{"compound": "PdPtTe4", "space_group": "Pca2_1", "method": "PBEsol", "ΔHf [eV/atom]": -0.32}
{"compound": "CoNi2Sn3", "space_group": "P-3m1", "method": "RPA@r²SCAN", "ΔHf [eV/atom]": 0.05}